DFT results

At the r2SCAN+rVV10 level, Zn_5 on F-terminated TiN(111), F filling every site of the next N layer (minimum-energy piled-up or vertical arrangement) (remark: an idealized termination) shows a shortest Zn-Zn distance within the cluster of 2.56 Å, a shortest distance to a surface F atom of 3.26 Å, a net Bader charge on the cluster of 0.12 e, a net Hirshfeld spin moment on the cluster of 0.0 μB and an adhesion energy against the free cluster frozen in this shape (positive if bound) of 0.51 eV.